First-principles data

When Ti6ReMoNi4 (I4/mmm, tetragonal) is calculated with r²SCAN (remark: doubtful: the cell and its end members may not have kept one structure), the mixing energy relative to Ti3MoNi2 and Ti3ReNi2 in the P4/mmm structure is -4.194 meV/atom.